First-principles data

PBEsol on r2SCAN+rVV10 geometries run on KNbO3 perovskite, (110) film, 0% epitaxial strain, R3m structure, pseudocubic cell with a ≤ b (remark: not checked against measurements; one mode may be slightly unstable) finished: mean Born dynamical charge of oxygen in the a direction = -3.03 e, mean Born charge of oxygen in the b direction = -3.03 e, Born effective charge along c averaged over all O ions = -3.04 e
PBE0-D3(BJ)//ωB97X-D3(BJ) run on protonolysis reaction In(CH3)3(g) + PH3(g) → In(CH3)2(PH2)(g) + CH4(g) (remark: the same calculation in ωB97M-V missed its lab check on activation energies) finished: Δ‡H at 298 K (singlet PES, referenced to separated reactants) = 91.2 kJ/mol
DFT (r2SCAN) run on Ca-substituted wurtzite ZnO (25% cation-site substitution), film orientation (0001), +3% biaxial strain, Zn36Ca12O48 simulation cell, one quasi-random structure (remark: not checked against measurements) finished: electromechanical coupling factor kt² = 25.0 %
hybrid DFT (HSE06) run on β-Ga2O3 (C2/m), N on O's site next to a vacancy of O, on the O site with 4 Ga neighbours at a mean 2.01 Å and the O site with 4 Ga neighbours at a mean 2.01 Å, net spin 1 μB at charge +2 and 0 μB at charge +1, in a metastable form at charge +2 finished: (2+/+) level relative to the valence band maximum = 1.03 eV, (2+/+) level's depth below the conduction band minimum = 3.18 eV
DFT (r2SCAN) run on amorphous InGaZnO_x (In/Ga/Zn molar ratio 1/4/1), Ga atom (bonded to 6 O at 1.92 to 2.12 Å), pristine structure from quench run 7 (remark: such values missed their lab check; a learned potential made the glass; the sign means little, as η is near 1) finished: nuclear quadrupole coupling constant C_Q of ⁷¹Ga = -9.3 MHz, electric-field-gradient (EFG) asymmetry η = 0.96
hybrid DFT (HSE06) run on monoclinic ZrO2, Ti–C defect pair (Ti_Zr–C_O), charge -1, spin 1/2, on the O site with 4 Zr at a mean 2.21 Å, about C1 symmetry, nucleus: O with 3 Zr at 2.10 to 2.23 Å and 1 Ti at 2.42 Å, 2.66 Å from the atom with the most spin (remark: this charge is never the stable one) finished: oxygen-17 hyperfine interaction tensor eigenvalue closest to zero = -10.5 MHz, ¹⁷O A-tensor eigenvalue of intermediate magnitude = -10.7 MHz, principal component of A(¹⁷O) with the largest absolute value = -22.2 MHz, core-polarization contribution to the ¹⁷O isotropic hyperfine coupling constant = 2.85 MHz
hybrid DFT (HSE06) run on alpha-quartz SiO2, vacancy–Mg defect pair (Va_O–Mg_Si), total magnetic moment 0 μB for q = 0 and 1 μB for q = -1, metastable configuration at q = -1 (remark: such energies were too low in their lab check) finished: vertical photoionisation energy for electron release from charge state -1 = 5.26 eV, vertical photoluminescence energy for hole capture at charge -1 = 2.56 eV
DFT (r2SCAN) run on a-In-Ga-O (cation ratio In:Ga = 3:1), In atom (bonded to 6 O; 3.46 Å from the defect) at interstitial H (charge -1; as H on metal; nearest metals In at 1.7 Å, In at 2.0 Å, In at 3.0 Å, In at 3.3 Å and In at 3.4 Å) (remark: such values missed their lab check, which had only other elements; a learned potential made the glass; usually not the lowest form at this charge) finished: quadrupole coupling constant C_Q of ¹¹⁵In = 226 MHz, electric-field-gradient (EFG) asymmetry η = 0.37
LAK on r2SCAN geometries run on AlN (P63mc) with Ge on 6.25% of the Al sites (3.0×10²¹ cm⁻³), periodic array of neutral dopants, at the undoped r2SCAN lattice, no spin-orbit coupling (remark: not checked against measurements; its carriers are neither clearly free nor bound; the conduction band edge is ill-defined) finished: shift upon doping of the lowest component of the split minority-spin CBM = -1.025 eV, spectral weight of the lowest level of the split conduction band edge (minority spin) = 41 %, doping-induced conduction-band-edge shift ΔEc for the second-lowest split component (minority spin) = 0.307 eV, minority-spin spectral weight of the second-lowest level of the split conduction band edge = 54 %
HISS run on rutile GeO2 (#136), vacant Ge site, spin magnetic moments of 2 and 1 μB in charge states 0 and -1, respectively (remark: the same atoms are lower as another defect; such values missed their lab check) finished: emission FWHM at 0 K for electron capture in charge state 0 = 0.69 eV, emission linewidth at 0 K for hole capture by the -1 charge state = 0.56 eV
G0W0@ωB97X-D3(BJ)//ωB97X-D3(BJ) run on gaseous RhCl2, name: rhodium dichloride (remark: not checked against measurements) finished: binding energy of occupied level 1, counted from the highest, with levels of like energy grouped = 10.4 eV, binding energy of occupied level 2, counted from the highest, with levels of like energy grouped = 10.9 eV, binding energy of occupied level 3, counted from the highest, with levels of like energy grouped = 10.9 eV, binding energy of occupied level 4, counted from the highest, with levels of like energy grouped = 11.6 eV, binding energy of occupied level 5, counted from the highest, with levels of like energy grouped = 12.1 eV, binding energy of occupied level 6, counted from the highest, with levels of like energy grouped = 12.3 eV
r2SCAN+rVV10//rev-vdW-DF2 run on O2 on Rh(111) with 1.9 preadsorbed MeCp ligands per nm², supercell area of 1.57 nm² (remark: the same calculation in rev-vdW-DF2 missed its lab check on clean surfaces; the slab's lower magnetic state isn't used) finished: chemisorption or physisorption energy (negative if bound) = -1.91 eV
r2SCAN+rVV10//rev-vdW-DF2 run on Ni(iPr-amd)2 adsorbed on Ni/Si-terminated NiSi(111) precovered with 7.8 Ni per nm², 1.54 nm² cell, iPr-amd: N,N'-diisopropylacetamidinate (remark: the same calculation in rev-vdW-DF2 missed its lab check on clean surfaces; the surface itself rearranges; close to its periodic image, so may depend on the cell's size) finished: chemisorption or physisorption energy (negative if bound) = -4.55 eV
DD-r2SCAN run on GaN, Li–Ge defect pair (Li_Ga–Ge_Ga), spin magnetic moments of 2 and 1 μB in charge states +1 and 0, respectively (remark: such values missed their lab check) finished: vertical emission energy for radiative capture of an electron by the defect in charge state +1 = 2.41 eV, E_abs for hole photoemission to the valence band from q = +1 (vertical) = 1.28 eV
DFT (r2SCAN) run on o-HfO2 (#29), H–vacancy defect pair (H_i–Va_Hf), charge -1, C1 symmetry, atom: the defect's O, with 1 O and 3 Hf as neighbours finished: largest eigenvalue of the on-site force-constant matrix (all other atoms held fixed) = 24.6 eV/Å², second-largest eigenvalue of the single-atom Hessian (all other atoms frozen) = 15.6 eV/Å², lowest eigenvalue of the single-atom Hessian (all other atoms frozen) = 5.01 eV/Å²
DFT (r2SCAN) run on missing O atom near the interface of amorphous HfO2 with amorphous InGaZnO4, 5.6 Å into the amorphous HfO2 from interface 2, total charge +2, reaction: H in the O vacancy + H on a nearby anion → the vacancy + H2 (remark: one path at one site in one model; the H2 is bound to the site; the end is hardly a minimum; only one step of a longer route, starting from an intermediate; only H's modes are counted, with one too many at the saddle; not checked against measurements) finished: ΔE_ZPE‡ (forward, H) = -0.076 eV, zero-point energy of the transition state minus that of the reactant state, with deuterium = -0.053 eV, zero-point energy correction to the reverse barrier for hydrogen = -0.026 eV, ΔE_ZPE,rev (D) = -0.019 eV, ZPE correction to the reaction energy (H) = -0.049 eV, reaction-energy shift from zero-point motion for ²H = -0.035 eV
PBEsol on HSE06 geometries run on sapphire (Al2O3), Zn–Hf defect pair (Zn_Al–Hf_Al), +1 charge state, S = 1/2, symmetry close to C1 (remark: HSE06, which gave the structure, may spread the hole too far) finished: N↑ − N↓ summed over all Al atoms = 0.00 electrons, N↑ − N↓ summed over all Hf atoms = 0.00 electrons, N↑ − N↓ summed over all O atoms = 0.89 electrons, N↑ − N↓ summed over all Zn atoms = 0.12 electrons
r2SCAN ΔSCF on HSE06 geometries run on Si4O5N2 on (001) silicon, Si atom (bonded to 3 Si at 2.37 to 2.45 Å; 3.2 Å from the defect's centre; 0.8 Å into the Si from the interface) at an O vacancy with added F (charge -1; 2.1 Å into the amorphous Si4O5N2 from the interface) in a stack (remark: atoms' shifts narrowly missed their lab check; one small model of the interface; the frozen core made Si's shifts 12% too large in test molecules) finished: Si 2p core-level shift relative to the mean binding energy inside defect-free Si = -1.30 eV
r2SCAN with HSE06 band edges run on ferroelectric LiTaO3 (R3c), Be on Li's site (remark: a further charge may be stable; this method missed its lab check) finished: most positive stable charge = 1 e, q_min (lowest stable charge state) = 0.00 e
harmonic transition-state theory on rev-vdW-DF2 run on splitting of molecularly adsorbed N2 into 2 N adatoms on Al/Ru-terminated RuAl(110) (remark: this method missed its lab check on barriers) finished: log10(k1/s⁻¹), forward step, T = 200 °C = -7.4, log10(k1/s⁻¹), forward step, T = 300 °C = -4.0, log10(k1/s⁻¹), forward step, T = 400 °C = -1.7, 300 °C reverse rate constant per site at unit coverages, log10(k/s⁻¹) = -10.7, log10 of the reaction probability per gas-surface collision at 300 °C = -11.6
DFT (r2SCAN) run on amorphous InGaZnO_x (In/Ga/Zn molar ratio 5/1/6), Zn atom (bonded to 4 O; 2.54 Å from the defect) at an O vacancy holding two H (charge +2; as one H on metal and a hydroxyl; the missing O was bonded to 2 In and 1 Ga; nearest metals Ga at 1.8 Å, In at 2.3 Å, In at 2.4 Å, Zn at 3.4 Å and Zn at 3.7 Å) (remark: such values missed their lab check; a learned potential made the glass) finished: electric quadrupole interaction constant C_Q(⁶⁷Zn) = -10.3 MHz, electric-field-gradient (EFG) asymmetry η = 0.39
r2SCAN on HSE06 geometries run on hafnon (HfSiO4), Mn on the Hf site, charge -2, spin 5/2, about D2d symmetry, nucleus: O with 1 Si at 1.60 Å, 1 Hf at 2.03 Å and 1 Mn at 2.42 Å, 2.42 Å from the atom with the most spin, mean of 4 alike (remark: in a test radical the isotropic part was over 25% off the all-electron value) finished: ¹⁷O hyperfine coupling (Axx + Ayy + Azz)/3 = -5.47 MHz, anisotropic ¹⁷O hyperfine coupling constant b (A∥ = a + 2b) = -1.22 MHz
r2SCAN molecular dynamics run on initially clean Al(111) with 10.9 Cl atoms added per nm², recoil ejection of AlCl from the surface, kick along the outward normal to the group fragment of 1 Al and 1 Cl as a whole with ligands that it shared with its neighbours, which has 7 Al-Al and 1 Cl-Al bonds to the surface and whose Al lies 5.66 Å below the highest atom, 0.83 nm² cell at 0 K, one trajectory after a recoil of 3.125 eV finished: largest displacement in the slab (as the fragment of 1 Al and 1 Cl comes clear) = 1.08 Å
DFT (r2SCAN) run on RuTi (#221), Cd on the Ru site finished: net Bader charge of cadmium = -0.63 e, Cd magnetic moment = 0 μ_B, defect relaxation volume = 6.5 Å^3, d_min(Cd-Ti) = 2.72 Å, d_min(Cd-Ru) = 3.07 Å